Q: What does MS-B86bl give for NbZn₂Sn (P4/mmm, tetragonal)?
A: The atomic volume is 17.0 Å^3/atom.

Task: estimate the DFT-PBEsol result for Sc4N2Te3 (Pnma) (+3% uniaxial strain along [100]).
Answer: atomic volume 22.2 Å^3/atom

Q: What does MACE-MPA-0 (machine-learned potential) give for YTiNO₂ (I2₁2₁2₁, orthorhombic)?
A: The atomic volume is 11.9 Å^3/atom.

Q: What does SevenNet-l3i5 (machine-learned potential) give for Al₄CN₂Se (I-42m, tetragonal)?
A: The atomic volume is 13.2 Å^3/atom.

Q: What does PET-OMat-S (machine-learned potential) give for ordered Mg₀.₇₅Zn₀.₂₅Se₀.₂₅Te₀.₇₅ (P3m1, trigonal)?
A: The atomic volume is 31.3 Å^3/atom.

Task: estimate the DFT-r2SCAN result for Ba₂Ag₂Te₂Se (C2/m, monoclinic).
Answer: atomic volume 34.1 Å^3/atom

Task: estimate the PET-MAD-S 1.6 (machine-learned potential) result for ScPd₆Pb₂ (P-62m, hexagonal).
Answer: atomic volume 17.8 Å^3/atom

Q: What does DFT-PBEsol give for HfPtCuIn (F-43m, cubic)?
A: The atomic volume is 16.6 Å^3/atom.

Task: estimate the DFT-PBEsol result for Ni₂Fe (P2/m, monoclinic).
Answer: atomic volume 10.7 Å^3/atom

Task: estimate the DFT-PBEsol result for Co₄Ni₃Pd (P-6m2, hexagonal).
Answer: atomic volume 11.0 Å^3/atom

Task: estimate the DFT-r2SCAN result for Ca₂TiBiSe₆ (R-3, rhombohedral).
Answer: atomic volume 27.3 Å^3/atom

Q: What does SevenNet-l3i5+D3(BJ) (machine-learned potential) give for C₁₀H₆O₂ (P-1, triclinic) (external pressure of 0.5 GPa)?
A: The atomic volume is 10.0 Å^3/atom.

Task: estimate the DFT-PBEsol result for CuAu₃Ag₂In₄Sn₂ (Amm2, orthorhombic).
Answer: atomic volume 21.9 Å^3/atom

Q: What does DFT-PBEsol give for AuSbO₂ (R-3m, rhombohedral) (-2% (0001) biaxial strain)?
A: The atomic volume is 16.7 Å^3/atom.

Task: estimate the DFT (LDA) result for SnClI (Pnma).
Answer: atomic volume 28.6 Å^3/atom

Q: What does DFT-r2SCAN give for Co4Pt5Cu (P4/mmm) (+3% biaxial strain in the (001) plane)?
A: The atomic volume is 13.7 Å^3/atom.

Q: What does DFT-r2SCAN give for WTa₂Mo₂C₅ (R3m, rhombohedral)?
A: The atomic volume is 10.7 Å^3/atom.

Task: estimate the DFT-PBEsol result for ordered W₀.₅Mo₀.₅Ni (P4/mmm, tetragonal).
Answer: atomic volume 12.9 Å^3/atom

Task: estimate the MACE-MPA-0 (machine-learned potential) result for ordered Y₂S₀.₅Te₂.₅ (C2/m, monoclinic).
Answer: atomic volume 33.5 Å^3/atom

Task: estimate the DFT-PBEsol result for VPdAu (Pmmm, orthorhombic) (uniaxial strain ε = -2% along [001]).
Answer: atomic volume 14.5 Å^3/atom

Task: estimate the DFT-r2SCAN result for ordered Hf₀.₅Ti₀.₅O₂ (P4/nmm, tetragonal).
Answer: atomic volume 10.0 Å^3/atom

Task: estimate the DFT-r2SCAN result for CdSnTe₂ (P4/mmm, tetragonal).
Answer: atomic volume 30.0 Å^3/atom

Task: estimate the PET-OMat-S (machine-learned potential) result for Sn₄ZnTe₅ (R-3m, rhombohedral).
Answer: atomic volume 30.9 Å^3/atom

Task: estimate the EAM (force field) result for TiNi₂Pt (P4/mmm, tetragonal) (-1.5% (001) biaxial strain) (remark: doubtful: it relaxed to a cell whose proportions differ from the given one's by over 8%).
Answer: atomic volume 13.1 Å^3/atom